DFT results

near-interface H interstitial in HfSiO4/Si(001), 4.1 Å into the amorphous HfSiO4 from interface 2, the lower (001) face of Si against HfSiO4, bonded to 1 O at charge +1, bonded to 1 Hf + 1 Si at charge -1 by HSE06 (remark: one site in one model; one charge is only metastable; includes a wider rearrangement of the stack; this method missed its lab check) → defect level (+1/-1) above EV of silicon 1.17 eV, E_CBM(Si) − ε(+1/-1) -0.04 eV, thermodynamic charge-state transition energy (+1/-1) measured from the valence band top of amorphous HfSiO4 4.40 eV, thermodynamic transition level (+1/-1), energy below the conduction band minimum of amorphous HfSiO4 1.50 eV
the reaction MoCp(CO)2(NO)* → MoCp(CO)2* + NO* on Mo(321) precovered with 10.8 NH per nm², 1.67 nm² cell by optB88-vdW//rev-vdW-DF2 (remark: the same calculation in rev-vdW-DF2 missed its lab check on clean surfaces' barriers; the surface itself rearranges; an adsorbed state may be short-lived; it may split as it lands; the barrier may be far too high, as the path may not begin at the reactant's lowest pose; only an estimate, as no saddle converged) → reaction barrier measured from the adsorbed reactant 1.26 eV
Si-O hydrolysis of SiF3-OZr(OH)3(aq) by H2O (Zr silicate cluster), associative pathway in pure water, 3 extra explicit H2O by ωB97M-V/C-PCM//B3LYP-D4 (remark: this method missed its lab check; the change with temperature is unreliable; the metal has fewer neighbors than in many solids, so may react far more easily than its film; the metal may hold too few waters; forms with a further bridge, which can be much lower, were left out) → per-bond log10 TST rate (rate in s⁻¹) in water alone at T = 80 °C 5.5, per-bond log10 TST rate (rate in s⁻¹) in water alone at T = 160 °C 6.4
dipalladium silicide (Pd2Si) (P-62m, #189), point defect Pt_Si, lowest of the nonequivalent sites, elemental-reference or zero-vacancy-energy bounds for the rich limits, equilibrium with other compounds disregarded by RPBE on r²SCAN geometries (remark: not checked against measurements) → Pt impurity formation energy in the Pd-rich limit, referenced to bulk Pt -0.31 eV, Pt impurity formation energy in the Si-rich limit, referenced to bulk Pt 1.67 eV
niobium disilicide (NbSi2) (P6_222, #180), point defect Fe_Nb, chemical-potential range limited by precipitation of the pure elements or by vacancies forming spontaneously, without other compounds as competing phases by PBEsol on r²SCAN geometries (remark: not checked against measurements) → Fe impurity formation energy in the Nb-rich limit, referenced to bulk Fe 1.78 eV, Fe impurity formation energy in the Si-rich limit, referenced to bulk Fe -0.20 eV
SnF4(001), reaction Sn* + 4 F* + 3 HI(g) → Sn vacancy + SnFI3(g) + 3 HF(g) at a top Sn atom (originally bonded to 6 F), 1.65 nm² cell by HSE06-D3(BJ)//r²SCAN+rVV10 (remark: r2SCAN+rVV10 missed its lab check on which materials etch) → energy of the overall reaction per atom removed 1.67 eV
an O vacancy near the interface of SiO2 on relaxed Si0.25Ge0.75(001), 0.3 Å into the amorphous SiO2 from interface 1, at a site bonded to 2 Si by r2SCAN (remark: one site in one model; shallow levels aren't counted) → stable charge from the valence band maximum to the conduction band minimum of Si0.25Ge0.75 0.00 e
diamond cubic Si (Fd-3m), Al on Si's site next to interstitial Fe, net spin 4 μB at charge +1 and 3 μB at charge 0 by DD-r²SCAN (remark: from an extrapolated curve; such barriers missed their lab check, and real ones can be far lower) → Eb,p (classical, CC diagram, q = 0 before capture) 0.01 eV